Within r²SCAN+rVV10 on r²SCAN geometries, cleavage through a sheet of Al on Cu sites in the (100) plane of Cu (Fm-3m) (3.92 Al per nm² or 1 per 4 primitive cells of the plane, neutral cell, cut between atomic planes 1.79 Å apart) (remark: not checked against measurements) is found to have a change in the rigid work of separation per Al atom (from the pure crystal's) of -0.13 eV, a peak traction (in rigid separation, estimated at r2SCAN's peak opening) of 24.8 GPa and a relative change in the peak traction (from the pure crystal's, estimated at r2SCAN's peak opening) of -1.7 %.